Q: What does hybrid DFT (HSE06) give for tetragonal YTi2Fe3 (space group No. 123)?
A: The near-Fermi-level density of states (DOS, window half-width ≈ 0.2 eV) is 0.245 states/eV per atom, the Voigt–Reuss–Hill shear modulus is 103.5 GPa, the Young's modulus E in the Hill approximation is 255.3 GPa, the C11 is 332.7 GPa, the C12 is 73.79 GPa and the C13 is 72.50 GPa.

Q: What does BEEF-vdW give for NbVW (space group P-3m1)?
A: The near-Fermi-level density of states (DOS, window half-width ≈ 0.2 eV) is 1.171 states/eV per atom.

Q: What does r2SCAN+SOC give for monoclinic Ti2NbMo5 (space group No. 12)?
A: The near-Fermi-level density of states (DOS, window half-width ≈ 0.2 eV) is 0.940 states/eV per atom.

Q: What does r2SCAN+D3(BJ) give for Ti3Se2S4 (space group C2/m) (at 2 GPa)?
A: The near-Fermi-level density of states (DOS, window half-width ≈ 0.2 eV) is 0.148 states/eV per atom.

Q: What does AM05 give for tetragonal NbAs (space group No. 129)?
A: The near-Fermi-level density of states (DOS, window half-width ≈ 0.2 eV) is 0.426 states/eV per atom and the average band velocity magnitude at EF is 3.770 10⁵ m/s.

Q: What does HISS give for cubic TiAgAl2 (space group No. 225)?
A: The near-Fermi-level density of states (DOS, window half-width ≈ 0.2 eV) is 0.603 states/eV per atom and the average band velocity magnitude at EF is 4.056 10⁵ m/s.

Task: estimate the DFT (PBEsol) result for tetragonal NbRh2Hg (space group No. 139) (+2% biaxial strain parallel to (001)).
Answer: near-Fermi-level density of states (DOS, window half-width ≈ 0.2 eV) 0.423 states/eV per atom, average band velocity magnitude at EF 5.251 10⁵ m/s, elastic strain energy 8.525 meV per atom and mean in-plane stress (negative in compression) 4.155 GPa

Q: What does LAK give for cubic Y3AlN (space group No. 221) (same cell size and shape as Sc3AlN)?
A: The near-Fermi-level density of states (DOS, window half-width ≈ 0.2 eV) is 0.298 states/eV per atom.

Task: estimate the DFT (LDA) result for trigonal BaSi2 (space group P-3m1).
Answer: near-Fermi-level density of states (DOS, window half-width ≈ 0.2 eV) 0.367 states/eV per atom and average band velocity magnitude at EF 5.916 10⁵ m/s

Q: What does MVS give for triclinic WMo2 (space group No. 2) (+1.5% biaxial strain parallel to (010))?
A: The near-Fermi-level density of states (DOS, window half-width ≈ 0.2 eV) is 0.515 states/eV per atom.

Q: What does PBEsol+SOC give for tetragonal LaPt2Al2 (space group No. 123)?
A: The near-Fermi-level density of states (DOS, window half-width ≈ 0.2 eV) is 0.600 states/eV per atom.

Q: What does HISS give for D03 Fe3Ga (space group Fm-3m) (at 2 GPa)?
A: The near-Fermi-level density of states (DOS, window half-width ≈ 0.2 eV) is 0.260 states/eV per atom, the spin polarisation in the vicinity of the Fermi level is -22.55 % and the maximum atom-resolved spin moment is 3.285 Bohr magnetons.
As measured, Fe3Ga (Fm-3m) at ambient pressure has an ordered moment of 1.5 μB (for Fe, 298 K, site A).